Relaxed structures from a DFT study of interstitial H in amorphous Sn-Zn oxide (Sn:Zn = 1:1)

They can include metastable forms and reference structures, such as a clean host or a free molecule. Learned potentials proposed many of the starting structures, and made any amorphous part.

A periodic cell (HO93Sn31Zn31, charge +1), relaxed in r2SCAN:
156
Lattice="12.501 0 0 0 12.501 0 0 0 12.501" pbc="T T T"
Zn 2.682 0.47 0.1
O 1.154 11.702 0.122
Zn 5.145 3.091 0.236
O 5.697 1.106 0.344
Zn 1.042 9.591 0.359
Zn 10.199 9.947 0.614
O 8.623 5.443 0.749
O 1.265 7.067 0.679
Zn 4.518 10.544 0.681
O 11.201 0.463 0.839
O 3.268 2.24 0.821
Sn 11.951 2.492 0.844
Zn 2.308 3.965 0.864
O 0.372 4.221 1.077
Sn 7.173 12.389 1.084
Sn 8.756 3.423 1.176
O 8.476 1.389 1.289
O 4.499 7.205 1.345
O 2.682 9.42 1.45
O 10.854 6.808 1.616
O 11.94 10.041 1.592
O 6.305 10.611 1.571
O 3.683 12.075 1.695
Zn 6.316 7.078 1.849
O 8.889 11.311 1.815
Sn 0.234 11.993 1.879
O 7.829 8.191 1.973
O 0.778 1.478 2.087
Sn 0.121 5.959 2.062
Sn 2.751 7.487 2.171
Sn 4.532 1.265 2.349
O 10.489 2.672 2.26
O 5.148 3.212 2.26
O 2.364 5.412 2.44
Sn 9.908 0.605 2.487
Zn 9.363 7.314 2.856
Zn 3.004 10.654 2.917
O 6.377 0.55 2.961
Sn 7.635 9.9 2.986
O 8.182 3.829 3.085
O 0.855 7.533 3.2
Zn 11.312 9.638 3.421
O 6.34 6.038 3.482
O 1.428 11.606 3.459
O 11.343 11.94 3.452
Sn 6.217 4.102 3.648
O 11.738 4.979 3.563
Zn 1.535 1.859 3.799
O 9.489 9.196 3.79
Zn 9.782 4.486 4.058
O 3.234 8.116 4.068
O 3.564 1.191 4.157
Zn 2.971 4.908 4.225
O 9.286 1.134 4.299
O 4.266 10.725 4.328
O 9.139 6.338 4.54
O 6.61 8.754 4.494
O 7.797 11.234 4.574
Sn 7.359 0.714 4.847
O 1.671 3.475 4.798
O 6.388 2.519 4.877
O 4.629 4.431 4.983
O 12.498 9.579 5.025
Zn 7.215 6.784 5.082
Sn 0.275 11.722 5.115
Sn 1.275 7.828 5.174
O 0.254 1.254 5.288
Sn 0.17 4.783 5.304
Sn 4.699 8.953 5.28
Zn 10.689 1.571 5.604
Zn 8.546 9.674 5.58
O 10.76 3.716 5.652
O 1.987 5.925 5.698
Sn 3.852 12.198 5.668
O 12.126 6.739 5.788
Zn 4.462 2.649 5.899
Zn 10.235 6.858 6.048
O 5.83 0.122 6.167
O 2.003 11.449 6.206
O 5.148 7.386 6.426
O 2.551 8.636 6.516
O 8.108 1.595 6.606
Zn 7.266 3.345 6.554
O 7.333 5.335 6.592
O 11.498 11.729 6.614
Zn 1.351 2.199 6.723
O 9.825 8.64 6.694
O 3.267 1.352 6.796
Zn 5.2 5.375 6.811
Zn 11.331 9.817 6.86
O 4.599 10.428 6.871
O 0.384 4.04 7.179
O 7.487 9.704 7.215
O 5.455 3.462 7.353
O 10.69 1.698 7.596
Sn 6.376 11.252 7.6
Sn 10.875 3.738 7.748
Zn 1.874 5.423 7.762
O 10.21 5.726 7.806
Sn 2.084 10.144 7.788
Zn 3.963 7.689 7.948
O 0.277 9.423 8.126
O 8.88 3.536 8.331
O 3.843 5.821 8.32
Zn 11.878 0.263 8.354
Sn 8.211 5.499 8.527
O 7.974 12.085 8.498
Sn 8.701 1.479 8.551
O 1.002 1.588 8.649
O 7.665 7.352 8.648
Sn 8.891 8.858 8.557
Zn 2.987 1.09 8.813
O 10.114 10.518 8.769
O 2.477 3.731 8.981
O 2.751 11.617 8.979
O 3.257 9.036 9.071
Zn 5.697 3.062 9.162
O 0.875 6.346 9.197
Zn 11.421 6.357 9.28
O 5.526 11.529 9.383
O 10.587 8.102 9.544
O 11.554 3.851 9.635
O 6.584 4.825 9.552
O 7.047 1.798 9.756
O 0.011 11.627 9.764
Sn 11.727 9.772 9.903
O 9.863 0.74 10.029
O 4.366 1.839 10.004
Sn 0.847 3.129 10.05
Sn 3.522 4.985 10.185
O 7.924 9.723 10.164
Sn 3.977 10.524 10.178
Sn 8.958 11.467 10.284
O 8.89 5.702 10.629
Sn 5.767 0.581 10.786
O 3.134 6.833 10.909
O 0.599 8.845 11.135
Sn 1.113 6.818 11.153
H 10.373 3.448 11.311
O 11.706 6.143 11.33
O 1.86 4.508 11.384
O 10.573 10.841 11.437
Zn 12.026 12.499 11.386
Sn 7.071 5.195 11.472
O 4.061 12.004 11.529
O 0.373 1.887 11.598
O 4.901 4.609 11.563
Zn 7.607 8.506 11.569
O 4.769 9.422 11.619
O 7.411 12.043 11.584
Zn 4.572 7.538 11.945
O 6.494 7.027 12.023
Sn 10.006 6.523 12.241
O 10.334 3.308 12.276
O 9.41 8.397 12.279
O 7.128 3.476 12.465

A periodic cell (HO93Sn31Zn31, charge +1), relaxed in HSE06:
156
Lattice="12.501 0 0 0 12.501 0 0 0 12.501" pbc="T T T"
Zn 2.707 0.454 0.11
Zn 5.149 3.089 0.231
O 1.15 11.721 0.15
O 5.707 1.102 0.319
Zn 1.037 9.621 0.375
Zn 10.205 9.947 0.597
O 1.255 7.054 0.688
Zn 4.54 10.546 0.665
O 11.19 0.471 0.849
O 3.276 2.228 0.849
Sn 11.936 2.497 0.849
O 8.65 5.43 0.759
Zn 2.287 3.951 0.865
O 0.353 4.218 1.097
Sn 7.177 12.401 1.072
Sn 8.751 3.426 1.182
O 8.469 1.399 1.289
O 4.488 7.206 1.353
O 2.671 9.407 1.463
O 10.862 6.799 1.629
O 11.928 10.071 1.596
O 6.317 10.633 1.569
O 3.711 12.071 1.689
O 8.877 11.334 1.819
Zn 6.289 7.093 1.906
Sn 0.215 12.016 1.887
O 7.805 8.203 1.986
O 0.753 1.491 2.092
Sn 0.124 5.956 2.073
Sn 2.741 7.482 2.173
Sn 4.542 1.261 2.348
O 10.475 2.666 2.253
O 5.167 3.196 2.26
O 2.359 5.417 2.445
Sn 9.895 0.611 2.483
Zn 9.354 7.332 2.859
Zn 2.99 10.67 2.904
O 6.38 0.558 2.951
Sn 7.626 9.916 2.983
O 8.177 3.837 3.083
O 0.864 7.521 3.205
Zn 11.298 9.688 3.432
O 6.342 6.011 3.504
O 1.413 11.621 3.451
O 11.338 11.959 3.457
Sn 6.216 4.084 3.649
O 11.749 4.987 3.577
Zn 1.531 1.859 3.804
O 9.475 9.218 3.775
O 3.572 1.168 4.142
Zn 9.779 4.507 4.066
O 3.236 8.097 4.068
Zn 2.965 4.906 4.239
O 9.278 1.126 4.292
O 4.239 10.711 4.331
O 9.138 6.357 4.549
O 6.585 8.769 4.474
O 7.787 11.241 4.56
Sn 7.359 0.712 4.841
O 1.654 3.479 4.803
O 6.404 2.516 4.878
O 4.632 4.41 4.976
O 0.013 9.585 5.016
Zn 7.206 6.774 5.095
Sn 0.293 11.721 5.118
Sn 1.279 7.821 5.165
O 0.264 1.243 5.293
Sn 0.169 4.789 5.312
Sn 4.692 8.948 5.266
Zn 10.692 1.576 5.598
Zn 8.549 9.688 5.572
O 10.763 3.724 5.66
O 1.975 5.926 5.702
Sn 3.858 12.188 5.656
O 12.135 6.745 5.784
Zn 4.48 2.637 5.91
O 5.832 0.1 6.15
Zn 10.245 6.869 6.057
O 2.018 11.439 6.201
O 5.148 7.387 6.407
O 2.541 8.633 6.502
O 8.102 1.577 6.606
Zn 7.265 3.336 6.568
O 7.338 5.329 6.608
O 11.523 11.722 6.606
Zn 1.351 2.205 6.725
O 9.837 8.66 6.686
O 3.276 1.332 6.778
Zn 5.203 5.362 6.824
Zn 11.364 9.81 6.86
O 4.611 10.42 6.852
O 0.373 4.047 7.176
O 7.498 9.714 7.212
O 5.457 3.455 7.364
O 10.686 1.7 7.591
Sn 6.376 11.246 7.589
Sn 10.877 3.729 7.749
Zn 1.86 5.428 7.779
O 10.218 5.713 7.815
Sn 2.104 10.132 7.774
Zn 3.988 7.681 7.942
O 0.299 9.449 8.143
Zn 11.882 0.262 8.346
O 8.887 3.528 8.321
O 3.84 5.822 8.347
Sn 8.693 1.473 8.543
Sn 8.23 5.496 8.523
Sn 8.91 8.873 8.542
O 7.958 12.085 8.495
O 7.719 7.35 8.628
O 1.011 1.595 8.656
Zn 2.99 1.069 8.8
O 10.117 10.53 8.765
O 2.454 3.75 8.991
O 2.75 11.593 8.974
O 3.282 9.04 9.051
Zn 5.705 3.064 9.18
O 0.875 6.355 9.23
Zn 11.414 6.366 9.294
O 5.53 11.513 9.37
O 6.628 4.819 9.545
O 10.606 8.131 9.523
O 11.564 3.842 9.623
O 7.052 1.784 9.754
O 12.498 11.64 9.778
Sn 11.726 9.794 9.9
O 9.838 0.735 10.012
O 4.378 1.807 9.985
Sn 0.842 3.125 10.056
Sn 3.476 4.993 10.201
O 7.946 9.715 10.151
Sn 3.985 10.521 10.163
Sn 8.95 11.466 10.268
O 8.895 5.72 10.643
Sn 5.774 0.567 10.771
O 3.103 6.82 10.948
Sn 1.09 6.858 11.168
O 0.58 8.866 11.15
H 10.358 3.437 11.324
O 11.701 6.163 11.341
Zn 12.019 0.011 11.396
O 1.857 4.462 11.395
O 10.554 10.84 11.421
O 4.903 4.569 11.497
Sn 7.081 5.194 11.455
Zn 7.638 8.468 11.535
O 4.074 11.993 11.511
O 0.344 1.903 11.602
O 4.731 9.416 11.608
O 7.412 12.038 11.576
O 6.492 7.01 11.987
Zn 4.575 7.532 11.951
O 10.321 3.294 12.284
Sn 10.012 6.511 12.265
O 9.415 8.375 12.297
O 7.127 3.508 12.475

A periodic cell (O93Sn31Zn31), relaxed in r2SCAN:
155
Lattice="12.501 0 0 0 12.501 0 0 0 12.501" pbc="T T T"
O 10.294 3.871 0.13
Zn 2.698 0.463 0.157
Zn 5.13 3.085 0.241
O 1.246 11.67 0.156
Zn 1.184 9.653 0.335
O 5.684 1.107 0.37
Zn 10.596 9.381 0.371
O 1.308 7.075 0.672
Zn 4.523 10.521 0.731
O 11.126 0.501 0.785
O 8.276 5.527 0.789
O 3.283 2.236 0.852
Sn 11.826 2.615 0.874
Zn 2.33 3.947 0.853
O 0.438 4.224 1.12
Sn 7.163 12.415 1.118
Sn 8.627 3.471 1.196
O 8.475 1.446 1.263
O 4.586 7.198 1.338
O 2.747 9.408 1.494
O 10.827 6.614 1.624
O 11.984 9.982 1.557
O 6.278 10.629 1.599
Zn 6.471 6.949 1.714
O 3.72 12.083 1.725
Sn 0.178 12.024 1.778
O 7.868 8.247 1.874
O 0.735 1.503 2.01
O 8.778 11.437 1.964
Sn 0.171 5.963 2.065
Sn 2.83 7.467 2.163
O 5.183 3.22 2.271
Sn 4.546 1.278 2.379
O 10.53 2.588 2.436
O 2.423 5.415 2.435
Sn 9.876 0.628 2.511
Zn 9.364 7.321 2.801
Zn 2.983 10.69 2.933
O 6.382 0.576 2.994
Sn 7.644 9.917 2.966
O 8.187 3.805 3.129
O 0.895 7.528 3.184
O 6.365 6.032 3.444
Zn 11.253 9.72 3.385
O 1.396 11.649 3.385
O 11.33 11.908 3.397
O 11.799 4.949 3.566
Zn 1.435 1.897 3.727
Sn 6.225 4.103 3.687
O 9.469 9.184 3.775
Zn 9.853 4.431 4.017
O 3.269 8.078 4.076
O 3.582 1.201 4.181
Zn 2.992 4.911 4.222
O 4.269 10.709 4.333
O 9.272 1.061 4.363
O 9.186 6.31 4.489
O 6.653 8.711 4.506
O 7.701 11.186 4.638
O 1.701 3.456 4.778
Sn 7.35 0.68 4.887
O 6.4 2.508 4.906
O 4.642 4.442 4.996
Zn 7.277 6.737 5.035
O 12.486 9.593 4.99
Sn 0.277 11.725 5.054
Sn 1.27 7.826 5.151
O 0.244 1.256 5.268
Sn 0.2 4.777 5.302
Sn 4.725 8.932 5.271
O 10.768 3.661 5.646
Zn 8.446 9.611 5.586
Zn 10.675 1.504 5.654
O 1.992 5.918 5.685
Sn 3.857 12.205 5.659
O 12.131 6.74 5.778
Zn 4.458 2.644 5.892
Zn 10.235 6.857 6.029
O 5.81 0.124 6.213
O 2.003 11.457 6.151
O 5.133 7.397 6.462
O 2.527 8.618 6.503
Zn 7.276 3.305 6.586
O 7.336 5.315 6.568
O 11.496 11.76 6.564
O 8.094 1.533 6.666
Zn 1.376 2.211 6.688
O 9.807 8.653 6.656
O 3.259 1.352 6.805
Zn 5.228 5.381 6.833
Zn 11.315 9.833 6.818
O 4.565 10.425 6.876
O 0.4 4.022 7.147
O 5.449 3.449 7.346
O 7.454 9.687 7.271
Sn 6.351 11.242 7.634
O 10.675 1.665 7.677
Sn 10.863 3.729 7.714
Sn 2.128 10.159 7.731
Zn 1.875 5.426 7.758
O 10.192 5.715 7.766
Zn 3.948 7.687 7.974
O 0.282 9.568 8.1
Zn 11.987 0.244 8.282
O 8.863 3.504 8.303
O 3.848 5.815 8.32
Sn 8.215 5.462 8.529
Sn 8.709 1.448 8.615
O 0.993 1.612 8.641
O 7.71 7.321 8.631
Sn 8.922 8.835 8.553
O 7.94 12.066 8.58
Zn 2.973 1.127 8.822
O 10.076 10.543 8.768
O 2.448 3.739 8.962
O 2.695 11.645 8.965
O 3.239 9.061 9.06
Zn 5.688 3.053 9.154
O 0.915 6.408 9.17
Zn 11.438 6.319 9.277
O 10.68 8.123 9.417
O 5.486 11.521 9.404
O 11.592 3.997 9.539
O 6.532 4.831 9.505
O 7.035 1.794 9.77
O 12.403 11.735 9.848
Sn 11.73 9.836 9.875
O 4.36 1.859 10.009
Sn 0.802 3.165 10.053
O 9.78 0.693 10.197
Sn 3.5 4.974 10.178
O 7.94 9.612 10.215
Sn 3.896 10.567 10.195
Sn 8.884 11.38 10.341
O 8.851 5.567 10.612
Sn 5.75 0.585 10.807
O 3.128 6.824 10.907
Sn 1.113 6.881 11.135
O 0.585 8.898 11.147
Zn 11.552 0.247 11.25
O 11.768 6.131 11.3
O 1.884 4.443 11.385
Sn 6.998 5.172 11.442
O 10.5 10.703 11.454
O 4.042 12.058 11.521
O 0.113 2 11.567
O 4.871 4.606 11.567
Zn 7.819 8.323 11.601
O 4.577 9.444 11.648
O 7.358 12.01 11.615
O 6.454 7.041 11.895
Zn 4.569 7.556 11.934
O 9.593 7.989 12.171
Sn 10.046 6.018 12.277
O 7.089 3.411 12.374

A periodic cell (HO93Sn31Zn31, charge -1), relaxed in r2SCAN:
156
Lattice="12.501 0 0 0 12.501 0 0 0 12.501" pbc="T T T"
O 1.203 11.744 0.042
Zn 2.725 0.494 0.085
O 7.022 3.821 0.132
Zn 1.269 9.705 0.223
Zn 5.13 3.193 0.301
O 10.318 3.825 0.272
O 5.725 1.242 0.382
Zn 10.845 9.112 0.394
O 1.367 7.063 0.634
Zn 4.623 10.583 0.62
O 3.319 2.305 0.778
Sn 11.864 2.535 0.833
Zn 2.292 3.947 0.841
O 11.172 0.468 0.862
Sn 7.22 0.068 1.146
O 0.422 4.195 1.144
O 8.643 5.713 1.226
Sn 8.614 3.652 1.309
O 4.547 7.173 1.283
O 8.578 1.621 1.375
O 11.043 6.902 1.45
O 2.845 9.446 1.367
O 12.156 9.96 1.54
O 7.666 8.34 1.591
O 6.303 10.775 1.593
Zn 6.415 6.861 1.689
O 3.682 12.156 1.673
Sn 0.256 11.994 1.801
O 0.871 1.462 1.906
Sn 0.209 5.981 2.036
O 8.802 11.559 1.954
Sn 2.827 7.513 2.141
Sn 4.45 1.331 2.408
O 5.147 3.247 2.361
O 2.41 5.446 2.412
Sn 9.956 0.66 2.606
Zn 9.322 7.205 2.586
O 10.972 2.441 2.702
Sn 7.723 9.924 2.831
O 6.354 0.68 2.934
Zn 3.051 10.692 2.869
O 0.909 7.575 3.156
O 8.207 3.774 3.253
Zn 11.319 9.639 3.316
O 6.307 5.981 3.411
O 9.517 9.07 3.386
O 1.412 11.518 3.39
O 11.356 11.847 3.416
O 11.665 5.144 3.524
Zn 0.351 2.196 3.634
Sn 6.228 4.067 3.803
Zn 9.75 4.593 4.125
O 3.232 8.195 4.055
Zn 2.91 4.773 4.172
O 4.366 10.759 4.237
O 3.861 1.192 4.32
O 9.2 1.009 4.412
O 1.43 3.497 4.532
O 9.106 6.443 4.457
O 6.693 8.723 4.489
O 7.735 11.108 4.515
Sn 7.236 0.559 4.748
O 6.569 2.487 5.013
O 4.564 4.335 5.022
Zn 7.181 6.787 4.992
O 12.422 9.586 5.001
Sn 0.236 11.735 5.043
Sn 1.242 7.827 5.132
Sn 4.724 8.998 5.235
O 0.233 1.207 5.299
Sn 0.095 4.843 5.267
O 10.749 3.841 5.608
O 1.936 5.882 5.6
Zn 8.139 9.602 5.691
Sn 3.795 12.113 5.69
O 12.088 6.801 5.811
Zn 4.445 2.49 5.871
Zn 10.19 6.993 5.967
O 5.734 0.026 6.171
Zn 9.988 0.675 6.224
O 1.894 11.415 6.158
O 5.152 7.404 6.347
O 7.198 5.311 6.395
O 11.339 11.76 6.549
Zn 1.338 2.155 6.611
O 2.385 8.4 6.625
O 9.657 8.763 6.624
O 8.034 0.804 6.661
Zn 7.306 2.981 6.739
O 3.174 1.288 6.825
Zn 5.194 5.254 6.787
Zn 11.309 9.768 6.779
O 4.226 10.341 6.781
O 0.401 3.972 7.078
O 5.471 3.259 7.348
O 7.498 10.082 7.475
Sn 10.827 3.663 7.596
Zn 1.838 5.425 7.653
O 10.155 5.705 7.703
Sn 2.223 10.091 7.701
Sn 6.926 11.93 7.733
O 10.56 1.639 7.942
Zn 3.978 7.652 7.87
O 8.711 3.472 7.976
O 0.299 9.607 8.039
Sn 8.165 5.506 8.219
O 3.847 5.768 8.21
Zn 11.982 0.248 8.346
O 7.72 7.379 8.488
O 0.963 1.598 8.635
Sn 8.896 8.921 8.653
Zn 2.931 1.044 8.807
O 2.418 3.731 8.913
O 10.065 10.594 8.883
O 2.792 11.57 8.977
O 8.226 0.042 9.11
O 0.943 6.368 9.137
O 3.377 9.006 9.057
Zn 5.569 3.06 9.199
Zn 11.439 6.281 9.211
O 6.549 4.903 9.273
O 10.711 8.114 9.287
O 5.65 11.753 9.29
O 11.563 4.022 9.425
Sn 8.996 1.869 9.629
Sn 11.794 9.784 9.833
O 0.011 11.664 9.799
O 4.293 1.787 9.996
Sn 0.769 3.18 9.978
Sn 4.179 10.551 10.037
Sn 3.434 5 10.084
O 6.979 2.094 10.159
O 8.007 9.634 10.405
H 9.525 3.233 10.479
Sn 9.06 11.353 10.612
O 8.848 5.494 10.683
O 10.047 0.588 10.811
Sn 5.751 0.648 10.88
O 3.175 6.824 10.873
Sn 1.137 6.815 11.118
O 0.634 8.831 11.108
Sn 6.931 5.194 11.195
O 11.77 6.082 11.227
O 4.918 4.444 11.279
O 1.835 4.521 11.337
Zn 11.908 0.058 11.386
O 0.2 2.018 11.532
O 4.876 9.455 11.531
O 10.728 10.521 11.524
O 4.141 11.968 11.519
O 7.402 12.085 11.695
Zn 4.601 7.605 11.894
O 6.479 6.954 11.952
Zn 7.761 8.469 11.98
O 9.612 7.979 12.069
Sn 10.08 6.05 12.262

A periodic cell (HO93Sn31Zn31, charge -1), relaxed in HSE06:
156
Lattice="12.501 0 0 0 12.501 0 0 0 12.501" pbc="T T T"
Zn 2.751 0.481 0.089
O 7.023 3.839 0.121
O 1.21 11.76 0.067
Zn 1.265 9.728 0.237
Zn 5.144 3.18 0.279
O 10.309 3.812 0.299
O 5.745 1.231 0.356
Zn 10.833 9.169 0.389
O 1.358 7.051 0.648
Zn 4.647 10.591 0.603
O 3.341 2.296 0.794
Sn 11.85 2.539 0.843
Zn 2.27 3.913 0.828
O 11.17 0.481 0.866
Sn 7.236 0.072 1.128
O 0.415 4.186 1.164
O 8.646 5.705 1.244
Sn 8.599 3.656 1.307
O 4.516 7.161 1.285
O 8.574 1.627 1.38
O 2.838 9.435 1.378
O 11.052 6.851 1.484
O 12.146 9.992 1.538
O 7.632 8.34 1.613
O 6.328 10.785 1.576
Zn 6.378 6.873 1.709
O 3.716 12.155 1.667
Sn 0.249 12.02 1.804
O 0.856 1.477 1.907
O 8.805 11.573 1.953
Sn 0.224 5.965 2.058
Sn 2.81 7.513 2.149
Sn 4.477 1.322 2.405
O 5.181 3.221 2.356
O 2.392 5.456 2.436
Sn 9.951 0.667 2.605
Zn 9.317 7.209 2.584
O 10.968 2.428 2.708
Sn 7.727 9.932 2.819
O 6.368 0.666 2.919
Zn 3.042 10.705 2.856
O 8.205 3.777 3.248
O 0.906 7.575 3.165
Zn 11.317 9.667 3.319
O 6.299 5.95 3.411
O 9.515 9.085 3.353
O 1.403 11.531 3.378
O 11.361 11.869 3.414
O 11.697 5.124 3.545
Zn 0.344 2.21 3.642
Sn 6.23 4.046 3.804
Zn 9.758 4.595 4.127
O 3.229 8.18 4.058
Zn 2.898 4.774 4.195
O 4.351 10.741 4.234
O 3.886 1.164 4.305
O 9.187 0.987 4.404
O 9.112 6.448 4.46
O 6.679 8.724 4.494
O 7.725 11.098 4.5
O 1.426 3.492 4.579
Sn 7.233 0.542 4.734
O 6.573 2.468 5.003
O 4.568 4.311 5.014
Zn 7.177 6.783 4.963
O 12.428 9.6 4.998
Sn 0.247 11.738 5.037
Sn 1.239 7.824 5.129
Sn 4.714 8.989 5.223
O 0.246 1.197 5.294
Sn 0.096 4.849 5.292
O 10.754 3.86 5.629
O 1.924 5.887 5.615
Zn 8.123 9.597 5.691
Sn 3.801 12.1 5.678
O 12.092 6.808 5.804
Zn 4.469 2.471 5.873
Zn 10.197 7.005 5.966
O 1.904 11.411 6.145
O 5.741 -0.001 6.162
Zn 9.988 0.678 6.221
O 5.122 7.409 6.338
O 7.177 5.323 6.372
O 11.354 11.773 6.538
O 8.022 0.791 6.648
Zn 1.347 2.167 6.592
O 2.353 8.406 6.624
O 9.666 8.776 6.623
O 3.184 1.272 6.803
Zn 7.302 2.92 6.751
Zn 5.18 5.237 6.785
Zn 11.319 9.788 6.783
O 4.215 10.329 6.757
O 0.389 3.984 7.093
O 5.483 3.251 7.362
O 7.51 10.085 7.477
Sn 10.823 3.671 7.608
Zn 1.822 5.427 7.681
O 10.151 5.703 7.716
Sn 2.229 10.094 7.688
Sn 6.927 11.919 7.723
O 10.553 1.652 7.941
O 8.714 3.483 7.945
Zn 3.966 7.647 7.864
O 0.309 9.64 8.053
Sn 8.154 5.503 8.153
O 3.845 5.766 8.237
Zn 11.995 0.262 8.338
O 7.763 7.372 8.475
O 0.973 1.611 8.638
Sn 8.915 8.92 8.645
Zn 2.941 1.041 8.789
O 2.406 3.746 8.934
O 10.067 10.595 8.874
O 3.385 9.022 9.041
O 2.799 11.563 8.963
O 8.226 0.04 9.088
Zn 5.579 3.079 9.225
Zn 11.419 6.285 9.245
O 0.934 6.367 9.175
O 6.609 4.904 9.277
O 10.72 8.138 9.3
O 5.662 11.735 9.28
O 11.571 4.017 9.425
Sn 8.995 1.862 9.62
Sn 11.797 9.805 9.834
O 12.494 11.681 9.809
O 4.315 1.762 9.981
Sn 0.765 3.18 9.983
Sn 4.181 10.555 10.021
O 6.993 2.072 10.147
Sn 3.405 5.011 10.103
H 9.533 3.244 10.423
O 8.034 9.62 10.395
Sn 9.053 11.352 10.584
O 10.018 0.587 10.804
O 8.871 5.51 10.756
Sn 5.764 0.636 10.863
O 3.144 6.817 10.898
Sn 1.113 6.839 11.138
O 0.617 8.845 11.122
O 4.932 4.423 11.218
Sn 6.956 5.21 11.19
O 1.834 4.49 11.348
O 11.763 6.095 11.255
Zn 11.884 0.086 11.385
O 0.174 2.04 11.536
O 4.846 9.457 11.515
O 10.71 10.535 11.499
O 4.158 11.965 11.499
O 7.409 12.076 11.682
O 6.464 6.951 11.937
Zn 4.586 7.609 11.899
Zn 7.769 8.444 11.974
O 9.614 7.981 12.146
Sn 10.088 6.054 12.307

A periodic cell (O93Sn31Zn31), relaxed in r2SCAN:
155
Lattice="12.501 0 0 0 12.501 0 0 0 12.501" pbc="T T T"
O 1.222 11.73 0.046
Zn 2.729 0.491 0.07
O 7.012 3.764 0.093
O 10.31 3.81 0.217
Zn 1.271 9.696 0.234
Zn 5.103 3.18 0.29
Zn 10.849 9.152 0.343
O 5.74 1.248 0.354
O 1.344 7.051 0.644
Zn 4.627 10.618 0.62
O 11.167 0.49 0.819
O 3.304 2.298 0.778
Sn 11.865 2.547 0.824
Zn 2.282 3.951 0.837
O 0.411 4.207 1.138
O 8.591 5.7 1.12
Sn 7.213 0.082 1.163
Sn 8.611 3.641 1.265
O 4.542 7.154 1.291
O 8.58 1.617 1.367
O 2.832 9.423 1.379
O 11.002 6.846 1.469
O 12.128 9.963 1.532
O 7.723 8.342 1.615
O 6.311 10.779 1.592
Zn 6.404 6.921 1.727
O 3.693 12.15 1.665
Sn 0.253 12.003 1.78
O 0.851 1.472 1.921
O 8.805 11.564 1.956
Sn 0.198 5.978 2.054
Sn 2.822 7.497 2.153
O 5.132 3.254 2.341
Sn 4.439 1.335 2.402
O 2.397 5.431 2.434
Sn 9.959 0.67 2.59
Zn 9.309 7.226 2.592
O 10.959 2.459 2.688
Sn 7.72 9.945 2.847
O 6.353 0.713 2.946
Zn 3.049 10.679 2.858
O 8.214 3.799 3.208
O 0.905 7.571 3.164
Zn 11.301 9.649 3.309
O 6.333 6.001 3.439
O 1.415 11.523 3.367
O 11.357 11.86 3.396
O 9.495 9.095 3.49
Zn 0.339 2.215 3.645
O 11.688 5.116 3.55
Sn 6.229 4.074 3.757
Zn 9.771 4.57 4.1
O 3.244 8.178 4.066
Zn 2.91 4.76 4.194
O 4.361 10.753 4.227
O 3.857 1.221 4.309
O 9.211 1.031 4.398
O 9.113 6.427 4.451
O 6.7 8.722 4.485
O 7.712 11.134 4.527
O 1.431 3.476 4.621
Sn 7.254 0.603 4.764
O 6.641 2.548 5.031
O 4.592 4.351 5.014
Zn 7.206 6.777 5.034
O 12.442 9.588 4.987
Sn 0.254 11.733 5.02
Sn 1.262 7.838 5.134
Sn 4.744 8.996 5.235
O 0.211 1.204 5.299
Sn 0.099 4.866 5.305
O 10.736 3.879 5.648
O 1.941 5.89 5.612
Zn 8.223 9.595 5.636
Sn 3.798 12.131 5.656
O 12.092 6.823 5.834
Zn 4.483 2.51 5.883
Zn 10.184 6.982 5.964
O 5.718 0.091 6.145
O 1.914 11.428 6.141
Zn 10.006 0.598 6.153
O 5.178 7.394 6.36
O 7.31 5.332 6.54
O 11.371 11.731 6.539
Zn 1.37 2.175 6.559
O 2.412 8.425 6.621
O 9.693 8.757 6.643
O 8.067 0.718 6.684
Zn 7.328 3.261 6.697
O 3.197 1.31 6.808
Zn 5.212 5.307 6.796
Zn 11.362 9.728 6.765
O 4.274 10.368 6.775
O 0.393 4.02 7.138
O 5.485 3.333 7.341
O 7.487 10.023 7.417
Sn 10.867 3.679 7.623
Zn 1.864 5.45 7.662
Sn 2.254 10.119 7.692
Sn 6.854 11.844 7.662
O 10.181 5.698 7.779
O 10.549 1.607 7.857
Zn 4 7.672 7.889
O 8.743 3.446 8.132
O 0.33 9.647 8.055
O 3.832 5.787 8.228
Zn 12.05 0.237 8.271
Sn 8.224 5.563 8.436
O 0.985 1.604 8.587
O 7.734 7.429 8.574
Sn 8.897 8.985 8.651
Zn 2.98 1.089 8.786
O 2.437 3.71 8.946
O 10.075 10.656 8.901
O 2.786 11.608 8.971
O 0.923 6.352 9.139
O 3.389 9.038 9.055
O 8.133 12.407 9.084
Zn 5.644 3.104 9.183
Zn 11.456 6.402 9.171
Sn 8.95 1.714 9.275
O 6.511 4.944 9.332
O 10.716 8.191 9.287
O 5.63 11.753 9.269
O 11.441 3.785 9.521
Sn 11.804 9.846 9.833
O 12.499 11.726 9.808
O 4.401 1.824 9.961
Sn 0.764 3.157 9.973
O 7.118 2.119 10.093
Sn 3.426 5.015 10.104
Sn 4.157 10.587 10.052
O 8.027 9.672 10.424
O 8.812 5.459 10.633
Sn 9.058 11.403 10.627
O 9.984 0.781 10.693
Sn 5.82 0.663 10.849
O 3.15 6.851 10.873
Sn 1.115 6.802 11.131
O 0.57 8.829 11.138
O 11.742 6.065 11.169
O 1.807 4.548 11.337
Sn 6.888 5.226 11.265
Zn 11.883 0.137 11.363
O 4.878 4.504 11.352
O 10.718 10.641 11.54
O 4.167 12.024 11.5
O 0.265 2.004 11.556
O 4.829 9.482 11.551
O 7.429 12.11 11.707
Zn 4.575 7.629 11.907
O 6.473 7.012 11.958
O 9.646 7.981 12.037
Zn 7.791 8.48 11.968
Sn 10.083 6.037 12.239
